{"compound": "NbPt", "space_group": "P4/mmm, no. 123", "method": "r2SCAN", "width of the hyperbolic range of photon energy [eV]": 0.00, "chroma C*": 6, "lightness L*": 83, "redness a*": 0.00, "yellowness b*": 6, "least plasma energy over polarisations [eV]": 6.34}
{"compound": "ThMg2", "space_group": "P63/mmc, no. 194", "method": "r2SCAN", "width of the hyperbolic range of photon energy [eV]": 0.00, "chroma C*": 1, "lightness L*": 89, "redness a*": -1, "yellowness b*": -1, "least plasma energy over polarisations [eV]": 2.62}
{"compound": "MgCu2-type BaPt2", "method": "r2SCAN", "width of the hyperbolic range of photon energy [eV]": 0.00, "chroma C*": 19, "lightness L*": 82, "redness a*": -10, "yellowness b*": 16, "least plasma energy over polarisations [eV]": 3.37}
{"compound": "Zr2CTe2", "space_group": "P-3m1, no. 164", "method": "r2SCAN+rVV10", "width of the hyperbolic range of photon energy [eV]": 0.11, "chroma C*": 14, "lightness L*": 70, "redness a*": -2, "yellowness b*": 13, "least plasma energy over polarisations [eV]": 1.35}
{"compound": "bismuth antimonide (BiSb)", "space_group": "R3m, no. 160", "method": "r2SCAN+D4", "width of the hyperbolic range of photon energy [eV]": 0.00, "chroma C*": 3, "lightness L*": 90, "redness a*": -2, "yellowness b*": -2, "share of sunlight that a flat surface absorbs [%]": 29}
{"compound": "TaWB3", "space_group": "Cmcm", "method": "r2SCAN", "width of the hyperbolic range of photon energy [eV]": 0.00, "chroma C*": 8, "lightness L*": 86, "redness a*": -2, "yellowness b*": 8, "least plasma energy over polarisations [eV]": 3.88}
{"compound": "RbKSn4", "space_group": "Imm2, no. 44", "method": "r2SCAN", "width of the hyperbolic range of photon energy [eV]": 0.00, "chroma C*": 7, "lightness L*": 73, "redness a*": -1, "yellowness b*": -7, "least plasma energy over polarisations [eV]": 2.27}
{"compound": "NbRuB3", "space_group": "Cmcm, no. 63", "method": "r2SCAN", "width of the hyperbolic range of photon energy [eV]": 0.00, "chroma C*": 2, "lightness L*": 79, "redness a*": 0.00, "yellowness b*": 2, "least plasma energy over polarisations [eV]": 3.45}
{"compound": "Sc2In6SnC", "space_group": "R-3m", "method": "r2SCAN", "width of the hyperbolic range of photon energy [eV]": 0.00, "chroma C*": 1, "lightness L*": 94, "redness a*": 0.00, "yellowness b*": 1, "least plasma energy over polarisations [eV]": 2.23}
{"compound": "LiNiSb", "space_group": "R-3m, no. 166", "method": "r2SCAN", "width of the hyperbolic range of photon energy [eV]": 0.03, "chroma C*": 11, "lightness L*": 78, "redness a*": -2, "yellowness b*": 11, "least plasma energy over polarisations [eV]": 3.73}
{"compound": "ScRh4Ir", "space_group": "C2/m, no. 12", "method": "r2SCAN", "width of the hyperbolic range of photon energy [eV]": 0.00, "chroma C*": 3, "lightness L*": 87, "redness a*": 0.00, "yellowness b*": 3, "least plasma energy over polarisations [eV]": 3.81}
{"compound": "ZnAl3", "space_group": "Pm-3m, no. 221", "method": "r2SCAN", "width of the hyperbolic range of photon energy [eV]": 0.00, "chroma C*": 2, "lightness L*": 94, "redness a*": -1, "yellowness b*": -2, "least plasma energy over polarisations [eV]": 11.86}
{"compound": "InTe2", "space_group": "P-3m1, no. 164", "method": "r2SCAN+rVV10", "width of the hyperbolic range of photon energy [eV]": 0.00, "chroma C*": 6, "lightness L*": 82, "redness a*": -1, "yellowness b*": -6, "least plasma energy over polarisations [eV]": 5.23}
{"compound": "Tl2PdSe2", "space_group": "Pbam, no. 55", "method": "r2SCAN+rVV10", "width of the hyperbolic range of photon energy [eV]": 0.00, "chroma C*": 4, "lightness L*": 71, "redness a*": 3, "yellowness b*": 2, "share of sunlight that a flat surface absorbs [%]": 54}
{"compound": "Li6Al2Sn", "space_group": "P-3m1", "method": "r2SCAN", "width of the hyperbolic range of photon energy [eV]": 0.30, "chroma C*": 10, "lightness L*": 72, "redness a*": 4, "yellowness b*": -9, "least plasma energy over polarisations [eV]": 2.35}
{"compound": "BaIn3Ge", "space_group": "I4mm, no. 107", "method": "r2SCAN", "width of the hyperbolic range of photon energy [eV]": 0.00, "chroma C*": 2, "lightness L*": 83, "redness a*": -1, "yellowness b*": -1, "least plasma energy over polarisations [eV]": 1.85}
{"compound": "PtGaAl", "space_group": "P42/mmc, no. 131", "method": "r2SCAN", "width of the hyperbolic range of photon energy [eV]": 0.00, "chroma C*": 35, "lightness L*": 93, "redness a*": -9, "yellowness b*": 34, "least plasma energy over polarisations [eV]": 7.99}
{"compound": "Li9Al4Sn5", "space_group": "P-3m1", "method": "r2SCAN", "width of the hyperbolic range of photon energy [eV]": 0.00, "chroma C*": 7, "lightness L*": 81, "redness a*": -3, "yellowness b*": -6, "least plasma energy over polarisations [eV]": 3.36}
{"compound": "BaMgHgP", "space_group": "P4/nmm, no. 129", "method": "r2SCAN+rVV10", "width of the hyperbolic range of photon energy [eV]": 0.07, "chroma C*": 9, "lightness L*": 66, "redness a*": -5, "yellowness b*": 8, "least plasma energy over polarisations [eV]": 0.86}
{"compound": "ThCuSi", "space_group": "P63/mmc", "method": "r2SCAN+rVV10", "width of the hyperbolic range of photon energy [eV]": 0.00, "chroma C*": 4, "lightness L*": 75, "redness a*": 4, "yellowness b*": 1, "least plasma energy over polarisations [eV]": 3.25}
{"compound": "thorium diarsenide (ThAs2)", "space_group": "Pnma, no. 62", "method": "r2SCAN+rVV10", "width of the hyperbolic range of photon energy [eV]": 0.00, "chroma C*": 4, "lightness L*": 78, "redness a*": -4, "yellowness b*": 0.00, "share of sunlight that a flat surface absorbs [%]": 50}
{"compound": "Ni3Zn2Si4", "space_group": "P-3m1, no. 164", "method": "r2SCAN", "width of the hyperbolic range of photon energy [eV]": 0.00, "chroma C*": 15, "lightness L*": 68, "redness a*": 13, "yellowness b*": -8, "least plasma energy over polarisations [eV]": 5.16}
{"compound": "GeNbS4", "space_group": "Amm2, no. 38", "method": "r2SCAN", "width of the hyperbolic range of photon energy [eV]": 0.00, "chroma C*": 7, "lightness L*": 56, "redness a*": -1, "yellowness b*": -6, "share of sunlight that a flat surface absorbs [%]": 76}
{"compound": "ullmannite (nickel antimony sulfide)", "method": "r2SCAN", "width of the hyperbolic range of photon energy [eV]": 0.00, "lightness L*": 72, "yellowness b*": -6, "least plasma energy over polarisations [eV]": 2.47, "plasmonic quality −ε1/ε2 at 633 nm": 0.00}